TiMoS2Se2 (P3m1), P substituting for S (next to 3 Ti), 1 in 8
functional: r²SCAN+D3(BJ)
density of states within about 0.4 eV of the Fermi level: 0.194 states/eV per atom

YBiO2I2 (P4mm), sheet, 1 layer
functional: HSE06+D3
computed smallest direct gap: 3.320 eV

cubic MgYCu$_{2}$ (Fm-3m)
functional: DFT-HSE06
density of states within about 0.2 eV of the Fermi level: 0.707 states/eV per atom
mean Fermi velocity: 5.067 10⁵ m/s

orthorhombic NaCu$_{3}$ZrSe$_{2}$S$_{2}$ (Cmm2)
functional: SevenNet-l3i5 (machine-learned potential)
volume: 22.2 Å³/atom

Ti3Mn8Al (P3m1), Zr substituting for Ti (next to 3 Al, 12 Mn and 1 Ti), 1 in 9
functional: DFT-HSE06
remark: doubtful: the cells may differ in a second way, such as a distortion that only some of them made, so their differences needn't come from the stated change
substitution energy: -0.08 eV

cubic NaSrAs(110) slab (F-43m), 7.6 Å thick film
functional: HISS+SOC
electron affinity: 2.64 eV

tetragonal Ti$_{2}$Ni(100) slab (I4/mcm), 11.9 Å thick film
functional: DFT-HSE06
computed band gap: 0.00 eV

orthorhombic Ti$_{3}$Ru$_{2}$NiGa$_{2}$Al (Amm2)
functional: MVS
density of states within about 0.4 eV of the Fermi level: 0.603 states/eV per atom

cubic Sc$_{3}$GaN (Pm-3m), neutral Ga$_\text{N}$ defect, supercell size: 35 atoms
functional: DFT-r2SCAN
density of states within about 0.4 eV of the Fermi level: 0.379 states/eV per atom

tetragonal Sr$_{8}$PtBi$_{5}$ (I-4), neutral V$_\text{Bi}$ defect (site 1 of 2), supercell size: 28 atoms
functional: DFT-HSE06
density of states within about 0.4 eV of the Fermi level: 0.180 states/eV per atom

monoclinic CdSbO$_{2}$Cl (P2$_{1}$/m)
functional: DFT-HSE06
computed band gap: 3.42 eV

Sn2Ge2BSi7 (P1), close pair
functional: DFT-PBEsol
remark: doubtful: the reference from which the result counts may be unsound
interaction energy of the pair (negative for attraction): 0.773 eV

monoclinic Cu$_{2}$ZnSiSe$_{2}$Te$_{2}$ (C2), Sb$_\text{Te}$ defect, on 1 of 12 sublattice sites
functional: DFT-r2SCAN
substitution energy: 1.00 eV

B2 RhAl (Pm-3m)
functional: v2-sregTM
density of states within about 0.4 eV of the Fermi level: 0.318 states/eV per atom

1T-TaS$_{2}$, 2D sheet, number of layers: 1
functional: rev-vdW-DF2
density of states within about 0.2 eV of the Fermi level: 0.530 states/eV per atom

cubic HfFe$_{4}$Pt (F-43m), Ti$_\text{Hf}$ defect, on 1 of 4 sublattice sites
functional: DFT-PBEsol
remark: doubtful
density of states within about 0.4 eV of the Fermi level: 1.006 states/eV per atom
spin polarisation near the Fermi level: -20.10 %
net spin moment of the cell: 30.37 μB
largest spin moment on one atom: 1.969 μB

orthorhombic Rb$_{2}$PdO$_{2}$(010) slab (Cmc2$_{1}$), 11.2 Å thick film
functional: DFT-HSE06
ionization energy: 2.56 eV

CdHg2Zn3S6 (P3m1), neutral S vacancy (next to 1 Hg and 3 Zn), 48-atom cell, from the pure elements
functional: DFT-r2SCAN
formation energy: 2.26 eV

tetragonal CrGaAl$_{2}$ (I4/mmm), Sb$_\text{Cr}$ defect, on 1 of 8 sublattice sites
functional: DFT-r2SCAN
substitution energy: 3.13 eV

Na2BSO4F3 (P-1), N substituting for O (site 2 of 4), 6.25% N
functional: HISS
computed gap between filled and empty levels: 4.341 eV
net spin moment of the cell: 1 μB
largest spin moment on one atom: 0.540 μB

PbSnPo2 (R-3m), (11-20) surface, 9.2 Å film
functional: DFT-HSE06
computed band gap: 0.73 eV

trigonal NiRe$_{2}$O$_{8}$ (P-3m1), 2D sheet, 2-layer-thick film
functional: HISS
ionization energy: 10.27 eV

Mg2SnSiP4 (I-4), (100) surface, 14.5 Å film
functional: DFT-r2SCAN
electron affinity: 3.72 eV

orthorhombic InGaSSe(100) slab (Pmn2$_{1}$), 3.9 Å thick film
functional: DFT (LDA)
remark: doubtful: it includes the strain energy of another functional's geometry
surface energy: 0.32 J/m2